At the PBEsol on rescaled r2SCAN geometries level, the Mn_Ru-O_i pair in Ru (elemental ruthenium) in P6₃/mmc, no. 194 (supercell, N_sites = 96) (remark: not checked against measurements; the functionals find different magnetic states; only an order of magnitude, with no vibrational entropy) shows a log₁₀ Keq for the pairing reaction X + Y ⇌ XY at 100 °C (dilute limit, concentrations normalized per host atom) of 14.6 and a log₁₀ Keq for the pairing reaction X + Y ⇌ XY at 400 °C (dilute limit, concentrations normalized per host atom) of 8.1.
According to PBEsol on rescaled r2SCAN geometries, the As-F pair (As on Si's site and F off-centre on a vacant Si site) in NiSi in Pnma (MnP type structure, 96-site supercell) (remark: not checked against measurements; may include binding to the vacancy beside F; the interaction reaches far, so further shells and periodic images may matter; only an order of magnitude, with no vibrational entropy) has a log₁₀ Keq for the pairing reaction X + Y ⇌ XY at 100 °C (dilute limit, concentrations normalized per host atom) of 4.6 and a log₁₀ Keq for the pairing reaction X + Y ⇌ XY at 400 °C (dilute limit, concentrations normalized per host atom) of 2.9.
According to PBEsol on rescaled r2SCAN geometries, the Ti_Rh-O_i pair in Rh (elemental rhodium) in Fm3̄m, no. 225 (supercell, N_sites = 108) (remark: not checked against measurements; the interaction reaches far, so further shells and periodic images may matter; only an order of magnitude, with no vibrational entropy) has a log₁₀ Keq for the pairing reaction X + Y ⇌ XY at 100 °C (dilute limit, concentrations normalized per host atom) of 12.1 and a log₁₀ Keq for the pairing reaction X + Y ⇌ XY at 400 °C (dilute limit, concentrations normalized per host atom) of 7.0.
At the RPBE on rescaled r2SCAN geometries level, the substitutional Zn-F pair (both on Cu sites) in Cu (copper) in Fm3̄m, no. 225 (supercell, N_sites = 108) (remark: not checked against measurements; only an order of magnitude, with no vibrational entropy) shows a log₁₀ Keq for the pairing reaction X + Y ⇌ XY at 100 °C (dilute limit, concentrations normalized per host atom) of 1.9 and a log₁₀ Keq for the pairing reaction X + Y ⇌ XY at 400 °C (dilute limit, concentrations normalized per host atom) of 1.3.
According to RPBE on rescaled r2SCAN geometries, the interstitial-interstitial C–H complex in Co (cobalt metal) in Fm3̄m, no. 225 (supercell, N_sites = 108) (remark: not checked against measurements; only an order of magnitude, with no vibrational entropy) has a log₁₀ Keq for the pairing reaction X + Y ⇌ XY at 100 °C (dilute limit, concentrations normalized per host atom) of 1.8 and a log₁₀ Keq for the pairing reaction X + Y ⇌ XY at 400 °C (dilute limit, concentrations normalized per host atom) of 1.6.
According to RPBE on rescaled r2SCAN geometries, the complex of two manganese atoms replacing two molybdenum atoms in Mo (molybdenum) in Im3̄m, no. 229 (supercell, N_sites = 108) (remark: not checked against measurements; the functionals find different magnetic states; only an order of magnitude, with no vibrational entropy) has a log₁₀ Keq for the pairing reaction X + Y ⇌ XY at 100 °C (dilute limit, concentrations normalized per host atom) of 1.7 and a log₁₀ Keq for the pairing reaction X + Y ⇌ XY at 400 °C (dilute limit, concentrations normalized per host atom) of 1.2.